DFT results

When a Mo atom (in C4MoO4; bonded to 4 C, and to 3 Ir of the surface) of reacted Mo(CO)6 (split into C4MoO4 (on Ir) and 2 × CO (on Ir)) on uncovered (111) face of iridium (surface coverage 0.98 nm⁻²) is calculated with PBEsol ΔSCF on r2SCAN+rVV10 geometries (remark: not checked against measurements; other products may be lower; less sure for a transition metal in a compound), the Mo 3d5/2 binding energy plus the adsorbate-free surface's work function minus the 3d5/2 binding energy of Mo bonded to 6 C in gaseous molybdenum hexacarbonyl is -1.66 eV.